Simulation summary

[PBEsol at r2SCAN's lattice] Si, H–C complex (H_{i}–C_{Si}), charge +1, C3v symmetry, local vibrational mode: the highest of 4, mainly a stretch of C-H: harmonic wavenumber (64-site cell) = 2654 cm-1
[r2SCAN+rVV10] (101) facet of SiO2 (α-cristobalite) terminated by NH2 at an areal density of 4.9 nm⁻², gain peak (mostly the symmetric C-H stretch of CH3 bonded to Si) in the infrared difference spectrum (after less before, reacting groups only, field normal to the surface, 20 cm-1 line width) of the step N-H* + SiMe3(NMe2) → N-SiMe3* + HNMe2, 1.6 nm² cell (remark: such values missed their lab check in r2SCAN+rVV10; one of several forms of this termination; the product may have lower forms): harmonic wavenumber = 3011 cm-1